crystal  method  remark  reaction threshold energy from thermochemistry at 0 K [eV]
the gas-phase dissociative electron attachment e⁻ + HfHF2 → HfHF⁻ + F  B2GP-PLYP-D3(BJ)//ωB97X-D3(BJ)  not checked against measurements  6.42
the gas-phase dissociative ionization e⁻ + Si(O)H2 → Si(O)H⁺ (rearranged) + H + 2 e⁻  PBE0-D3(BJ)//ωB97X-D3(BJ)  not checked against measurements  9.72
the gas-phase ion-pair formation e⁻ + [LiH]2 → LiH⁺ (as loosely held pieces) + LiH⁻ + e⁻  CCSD(T)//ωB97X-D3(BJ)  not checked against measurements  9.36
gas-phase dissociative ionization e⁻ + CuCp(NMe3) → CuCp + NMe3⁺ + 2 e⁻  PBE0-D3(BJ)//ωB97X-D3(BJ)  not checked against measurements  9.10